DFT results

At the r²SCAN level, a Ga atom (bonded to 4 O; 2.43 Å from the defect) at interstitial H (charge +1; as a hydroxyl; nearest metals Ga at 2.4 Å, Zn at 2.5 Å, In at 2.9 Å, Zn at 2.9 Å and Zn at 3.0 Å) in low-density amorphous structure of InGaZnO$_4$ at 5.24 grams per cubic centimetre (remark: such values missed their lab check; a learned potential made the glass; includes a lasting rearrangement of the glass) shows a ⁷¹Ga quadrupole coupling constant (C_Q) of 19.7 MHz and a η (EFG) of 0.75.

At the LAK on r2SCAN geometries level, a Ga atom (with a share of the trapped electrons; neighbours O at 1.85, 1.90 and 1.90 Å; nearest metal Ga at 2.58 Å; 1.67 Å from the defect) at an O vacancy (charge 0; the missing O was bonded to 3 Ga; nearest metals Ga at 1.5 Å, Ga at 1.7 Å, Ga at 2.2 Å, Ga at 3.3 Å and Ga at 3.5 Å) in Ga$_2$O$_3$ in the amorphous phase (remark: such values missed their lab check; a learned potential made the glass) shows a ⁷¹Ga quadrupole coupling constant (C_Q) of 17.2 MHz and a η (EFG) of 0.77.